Simulation summary

With r2SCAN+rVV10, we obtain for Ti3Ta2NbGe4 in Amm2, orthorhombic (remark: doubtful: it includes the strain energy of another functional's geometry) a mixing energy relative to Ti3Ta3Ge4 and Ti3Nb3Ge4 in the Amm2 structure of -6.899 meV atom⁻¹.